Q: What does DFT-r2SCAN give for K3NaLa4O8 [R3m]?
A: The mass density is 4.65 g cm⁻³, the formation energy with respect to competing phases is 28 meV per atom and the cohesive energy of the solid is 5.47 eV per atom.

Task: estimate the HISS result for Hg3Cd2Be5Te10 [C2].
Answer: HISS-predicted energy gap 2.46 eV and calculated excess of the smallest direct bandgap over the fundamental bandgap at the HISS level 0.00 eV